Simulation summary

At the hybrid DFT (HSE06) level, the Cl-Ga pair (Cl<sub>O</sub>–Ga<sub>Zr</sub>) in monoclinic ZrO<sub>2</sub> (charge +1, spin 1/2, on the O site with 3 Zr at a mean 2.09 Å, about C1 symmetry, nucleus: O with 3 Zr at 2.10 to 2.18 Å and 1 O at 2.26 Å, 2.26 Å from the atom with the most spin) (remark: this charge is never the stable one) shows an atomic p spin population ρ<sub>p</sub> (PAW sphere) of 0.265 electrons.